Computed values

According to r2SCAN, interstitial C next to interstitial N in 4H-SiC in P63mc (in its lowest form at each charge) (remark: not checked against measurements) has a relaxation volume in charge state -1 with the Fermi level at the valence band maximum of 19.9 Å^3, a relaxation volume in charge state -1 with the Fermi level at the conduction band minimum of 19.5 Å^3, a strain derivative of the defect formation energy, dE_f/dε, for biaxial tension in the (001) plane, q = -1, EF at the VBM of -549 meV/%, a rate of change of the formation energy with uniaxial-stress tensile strain along [100], q = -1, Fermi energy at the valence band edge, lowest value over orientations of -421 meV/% and a strain coefficient of the formation energy (tension positive) for uniaxial loading along [100] with free lateral relaxation, most positive over orientations, charge -1, Fermi level at EV of -93 meV/%.